Simulation summary

hexagonal manganous sulfide (MnS) (space group P63/mmc), at 5 GPa by DFT-PBEsol → DOS within ~0.2 eV of EF 0.405 states/eV per atom, maximum site-projected spin moment 2.447 μB [measured: MnS (α, Fm-3m) at ambient pressure: ordered moment = 5 μB (for Mn, low temperature, neutron diffraction)]
tetragonal ruthenium(IV) sulfide (RuS2) (space group P42/mnm) by DFT-PBEsol → DOS within ~0.2 eV of EF 0.364 states/eV per atom, Drude ħω_p (rms average over x, y and z) 2.823 eV, in-plane Drude plasma frequency 2.999 eV, c-axis unscreened plasma energy 2.433 eV, orientation-averaged ρλ product 24.54 10⁻¹⁶ Ω m², product of resistivity and electron mean free path in the ab plane 22.38 10⁻¹⁶ Ω m²
orthorhombic ordered WSi1.5Ge0.5 (space group Amm2) by rSCAN → DOS within ~0.2 eV of EF 0.084 states/eV per atom
orthorhombic Nb2CAs (space group Pmc21), at 4.5 GPa by DFT-r2SCAN → DOS within ~0.2 eV of EF 0.392 states/eV per atom
zinc-blende MnN (space group F-43m), +1% biaxial strain in the (110) plane by DFT-PBE (remark: doubtful) → DOS within ~0.2 eV of EF 0.540 states/eV per atom
TiCu (space group P63/mmc) by DFT-PBEsol → DOS within ~0.2 eV of EF 1.596 states/eV per atom, average vF 1.598 10⁵ m/s, spin polarisation near the Fermi level -32.20 %, C11 120.2 GPa, C12 132.2 GPa, C13 102.5 GPa
PtCu3 (space group C2/m) by DFT-PBEsol → DOS within ~0.2 eV of EF 0.362 states/eV per atom, average vF 6.746 10⁵ m/s
orthorhombic Ti2NbCN2 (space group Imm2) by optB88-vdW → DOS within ~0.2 eV of EF 0.388 states/eV per atom
hexagonal niobium(III) nitride (NbN) (space group P63mc) by DFT-PBEsol → DOS within ~0.2 eV of EF 0.295 states/eV per atom, average vF 3.211 10⁵ m/s
orthorhombic TiNb2CN2 (space group Imm2) by DFT-PBEsol → DOS within ~0.2 eV of EF 0.347 states/eV per atom
trigonal Ru2Rh3Co3 (space group P3m1) by DFT-PBEsol → DOS within ~0.2 eV of EF 1.244 states/eV per atom, spin polarisation near the Fermi level -21.21 %, maximum site-projected spin moment 1.806 μB
hexagonal MoReS2Se2 (space group P-6m2) by r2SCAN+rVV10 → DOS within ~0.2 eV of EF 0.379 states/eV per atom
orthorhombic titanium monosilicide (TiSi) (space group Cmmm), [010], [001] shear strain component = +1.12% by DFT-PBEsol → DOS within ~0.2 eV of EF 0.562 states/eV per atom, average vF 4.433 10⁵ m/s, E_strain 0.005 meV/atom, τ_shear 0.068 GPa
hexagonal CaIn2 (space group P63/mmc), (0001) plane strained biaxially by +2.4% by DFT (LDA) → DOS within ~0.2 eV of EF 0.205 states/eV per atom, E_strain 11.36 meV/atom, average in-plane stress (σxx + σyy)/2 (tensile > 0) 2.876 GPa
orthorhombic Cu6InBi (space group Pmm2) by DFT-PBEsol → DOS within ~0.2 eV of EF 0.298 states/eV per atom
FeRu3PtNi3 (space group P-4m2) by DFT-PBE → DOS within ~0.2 eV of EF 1.168 states/eV per atom, spin polarisation near the Fermi level -6.27 %, maximum site-projected spin moment 2.418 μB
trigonal Pt2Ni3Ge2Si3 (space group P3m1), at 12 GPa by DFT-r2SCAN → DOS within ~0.2 eV of EF 0.392 states/eV per atom
trigonal Hf3Nb3C4 (space group P3m1), at 7.5 GPa by DFT-PBEsol → DOS within ~0.2 eV of EF 0.479 states/eV per atom
Hf4ZrC4O (space group R3m), +1.6% uniaxial strain along [1-100] by optB88-vdW → DOS within ~0.2 eV of EF 0.276 states/eV per atom
Cu4CoNiSn2 (space group Amm2), -2.4% uniaxial strain along [001] by DFT (LDA) → DOS within ~0.2 eV of EF 0.567 states/eV per atom, E_strain 3.606 meV/atom, longitudinal stress in uniaxial tension (+) or compression (−) -3.822 GPa
monoclinic Ru2CoNi (space group P2/m) by LAK → DOS within ~0.2 eV of EF 0.807 states/eV per atom, average vF 4.042 10⁵ m/s, spin polarisation near the Fermi level -25.99 %, maximum site-projected spin moment 2.188 μB
monoclinic RuIrCo2 (space group C2/m) by DFT-PBE → DOS within ~0.2 eV of EF 1.449 states/eV per atom, average vF 3.310 10⁵ m/s, spin polarisation near the Fermi level -8.51 %, maximum site-projected spin moment 1.210 μB
rhombohedral ordered Ir2Ge0.5Si0.5 (space group R-3m) by DFT-r2SCAN → DOS within ~0.2 eV of EF 0.812 states/eV per atom
cubic elemental magnesium (Mg) (space group Im-3m) by PBE+D3(BJ) → DOS within ~0.2 eV of EF 0.372 states/eV per atom, C11 29.05 GPa, C12 39.85 GPa, C44 29.84 GPa
tetragonal Hf4WN5 (space group I4/mmm) by DFT-PBEsol (remark: doubtful) → DOS within ~0.2 eV of EF 0.346 states/eV per atom
trigonal ZrMoN2 (space group P-3m1) by rev-vdW-DF2 → DOS within ~0.2 eV of EF 0.328 states/eV per atom, average vF 3.536 10⁵ m/s
trigonal ScInGeS (space group P3m1) by r2SCAN+rVV10 → DOS within ~0.2 eV of EF 0.178 states/eV per atom, average vF 2.730 10⁵ m/s
Mo6GaAl (space group Pm-3) by DFT-PBE → DOS within ~0.2 eV of EF 0.444 states/eV per atom
HfZrVSe6, 2D form, strained +1% along both in-plane axes by DFT-PBEsol → DOS within ~0.2 eV of EF 0.627 states/eV per atom, spin polarisation near the Fermi level 33.79 %, maximum site-projected spin moment 1.713 μB
monoclinic Ta2PSbS2 (space group Cm), [010], [100] shear strain component = +0.75% by AM05 → DOS within ~0.2 eV of EF 0.369 states/eV per atom, E_strain 0.200 meV/atom, τ_shear 0.467 GPa
NaLiAu2Ge2 (space group Imm2), +2.4% biaxial strain in the (100) plane, other dimensions held by DFT-r2SCAN → DOS within ~0.2 eV of EF 0.263 states/eV per atom, E_strain 8.213 meV/atom, average in-plane stress (σxx + σyy)/2 (tensile > 0) 2.809 GPa
orthorhombic FeCoPtNi (space group Pmmm) by DFT-r2SCAN → DOS within ~0.2 eV of EF 0.594 states/eV per atom, spin polarisation near the Fermi level -46.40 %, maximum site-projected spin moment 3.359 μB